Computed values

tetragonal SrMg₅Y₄ (space group #123) was studied in LDA, where its D(E) averaged from about 0.4 eV below to about 0.4 eV above EF equals 1.046 states/eV per atom.
monoclinic BaIrSO (space group #11) was studied in PBEsol, where its D(E) averaged from about 0.4 eV below to about 0.4 eV above EF equals 0.362 states/eV per atom and its maximum phonon frequency at Γ (simulation cell) equals 539.0 1/cm.
Within PBEsol, selenium at the tellurium position (5-fold site) in triclinic Ge₂SbTe₄ (space group #2) (1 in 20) is found to have a D(E) averaged from about 0.4 eV below to about 0.4 eV above EF of 0.358 states/eV per atom.
Within LDA, monoclinic titanium tritelluride (TiTe₃) (space group #11) is found to have a D(E) averaged from about 0.4 eV below to about 0.4 eV above EF of 0.398 states/eV per atom.
Within r²SCAN+rVV10, iron at the cobalt position (site 1 of 4) in monoclinic Co₄Si₅ (space group #11) (1 in 16) is found to have a D(E) averaged from about 0.4 eV below to about 0.4 eV above EF of 0.376 states/eV per atom.
Iron at the platinum position in monoclinic Pt₂NiCu₃ (space group #12) (1 in 12) was studied in PBEsol (remark: doubtful), where its D(E) averaged from about 0.4 eV below to about 0.4 eV above EF equals 0.717 states/eV per atom, its spin polarization P close to the Fermi level equals -9.31 % and its net spin magnetic moment per cell equals 3.547 μ_B.
Arsenic at the phosphorus position (site 1 of 2) in monoclinic La₄SbP₂Se (space group #10) (1 in 8) was studied in r2SCAN, where its D(E) averaged from about 0.4 eV below to about 0.4 eV above EF equals 0.305 states/eV per atom.
Ruthenium at the cobalt position (site 1 of 4) in trigonal Sc₃Co₈Sn (space group #156) (1 in 24) was studied in r2SCAN, where its D(E) averaged from about 0.4 eV below to about 0.4 eV above EF equals 0.851 states/eV per atom, its spin polarization P close to the Fermi level equals -55.30 %, its net spin magnetic moment per cell equals 33.7 μ_B and its highest spin magnetic moment among all atomic sites equals 1.848 μ_B.